First-principles data

[PET-OMat-S (machine-learned potential)] CuGe2Pd8 (Immm, No. 71): incompressibility = 150 GPa